First-principles data

a-Hf$_{0.37}$Ta$_{0.27}$Te$_{0.36}$O$_{2.13}$ was studied in r²SCAN (remark: a learned potential made the glass), where its ε$_s$ equals 18.577. Within r²SCAN, a-Ta$_{0.36}$Ge$_{0.28}$Zr$_{0.22}$Hf$_{0.14}$O$_{2.18}$ (remark: a learned potential made the glass) is found to have an ε$_s$ of 14.455. Within r²SCAN, a-Ge$_{0.1}$As$_{0.19}$Te$_{0.21}$Se$_{0.5}$ (remark: a learned potential made the glass) is found to have an ε$_s$ of 13.163. Within r²SCAN, a-Si$_{0.65}$N$_{0.11}$O$_{0.1}$H$_{0.14}$ (density 2.040 g/cm³) (remark: a learned potential made the glass) is found to have an ε$_s$ of 10.791. amorphous In37Ga35Sn28 oxide was studied in r²SCAN (remark: a learned potential made the glass), where its ε$_s$ equals 14.270. Within r²SCAN, amorphous In51Sn36Ga13 oxide (remark: a learned potential made the glass) is found to have an ε$_s$ of 15.087. amorphous silicon boron oxynitride (B/(Si+B) = 0.15, N/(N+O) = 0.75) was studied in r²SCAN (remark: a learned potential made the glass), where its ε$_s$ equals 7.068. a-Ga$_{0.28}$Ge$_{0.29}$Te$_{0.26}$Se$_{0.17}$ was studied in r²SCAN (remark: a learned potential made the glass), where its ε$_s$ equals 17.234. Within r²SCAN, a-In$_{0.53}$Zn$_{0.28}$Ga$_{0.19}$O$_x$ (remark: a learned potential made the glass) is found to have an ε$_s$ of 15.184. amorphous Ge20As8Te72 was studied in r²SCAN (remark: a learned potential made the glass), where its ε$_s$ equals 23.891. a-Si$_{0.81}$N$_{0.12}$O$_{0.07}$ (density 2.475 g/cm³) was studied in r²SCAN (remark: a learned potential made the glass), where its ε$_s$ equals 15.651. a-In$_{0.35}$Sn$_{0.27}$Ge$_{0.23}$Zn$_{0.15}$O$_{1.68}$ was studied in r²SCAN (remark: a learned potential made the glass), where its ε$_s$ equals 13.243. a-In$_{0.54}$Zn$_{0.33}$Ga$_{0.13}$O$_x$ was studied in r²SCAN (remark: a learned potential made the glass), where its ε$_s$ equals 16.235. a-Sn$_{0.54}$Ga$_{0.21}$Al$_{0.13}$In$_{0.12}$O$_{1.77}$ was studied in r²SCAN (remark: a learned potential made the glass), where its ε$_s$ equals 15.236. Within r²SCAN, a-In$_{0.91}$Mg$_{0.09}$O$_{1.45}$ (remark: a learned potential made the glass) is found to have an ε$_s$ of 16.397. a-Al$_{0.38}$La$_{0.38}$Zr$_{0.24}$O$_{1.62}$ was studied in r²SCAN (remark: a learned potential made the glass), where its ε$_s$ equals 18.236. a-Zr$_{0.93}$Al$_{0.07}$O$_{1.96}$ was studied in r²SCAN (remark: a learned potential made the glass), where its ε$_s$ equals 23.434. Within r²SCAN, a-Ta$_{0.53}$La$_{0.29}$Pb$_{0.18}$O$_{1.94}$ (remark: a learned potential made the glass) is found to have an ε$_s$ of 20.481. amorphous hafnium lanthanum zirconium oxynitride (La/(Hf+La+Zr) = 0.31, Zr/(Hf+La+Zr) = 0.3, N/(N+O) = 0.38) was studied in r²SCAN (remark: a learned potential made the glass), where its ε$_s$ equals 25.369. amorphous Al55Hf45 oxynitride with 24% N was studied in r²SCAN (remark: a learned potential made the glass), where its ε$_s$ equals 14.875. a-Hf$_{0.71}$Al$_{0.22}$Ti$_{0.07}$O$_{1.89}$ was studied in r²SCAN (remark: a learned potential made the glass), where its ε$_s$ equals 17.048. Within r²SCAN, a-Si$_{0.67}$B$_{0.26}$Al$_{0.07}$O$_{1.84}$ (remark: a learned potential made the glass) is found to have an ε$_s$ of 3.964. a-Ta$_{0.63}$Hf$_{0.37}$O$_{2.31}$ was studied in r²SCAN (remark: a learned potential made the glass), where its ε$_s$ equals 18.274. amorphous H50Si50 at 1.691 g/cm³ was studied in r²SCAN (remark: a learned potential made the glass), where its ε$_s$ equals 7.784.